Computed values

Q: What does r²SCAN+rVV10 give for initially bare NiSi(010), in the setting Pnma, whose b is the shortest axis, after adsorbing 21.3 F per nm² (1.13 nm² cell) (remark: a rebuilt layer, which a real surface needn't reach; from a provisional projection; the starting surface has a lower form)?
A: The avg. ICOHP of intact Si–Ni/Si–Si back bonds, before modification, surface Si binding 3 added F is -2.16 eV and the average ICOHP of intact back bonds to Ni and Si after modification, for surface Si bonded to 3 added F is -2.32 eV.